{"formula": "scheelite-type ErVO₄", "xc": "DFT (r2SCAN)", "remark": "4f levels left out", "energy above hull (E_hull) [meV atom⁻¹]": 22, "volumetric mass density [g/cm³]": 6.81}
{"formula": "Sm₂Mo₄O₁₅", "sg": "P-1", "xc": "DFT (r2SCAN)", "nearest-neighbour Mo–O distance [Å]": 1.72, "nearest-neighbour Sm–O distance [Å]": 2.31}